Simulation summary

(11-21)-oriented SmIrIn surface (P-62m) / BEEF-vdW, on RPBE's structures / C adsorption energy (BEEF-vdW): 2.44 eV
(112)-oriented Ni2RhP surface (Cmcm) / BEEF-vdW, on RPBE's structures / C adsorption energy (BEEF-vdW): 1.83 eV / E_ads of CH3 (BEEF-vdW): 0.55 eV / BEEF-vdW adsorption energy difference E_ads(C) − E_ads(CH3): 1.28 eV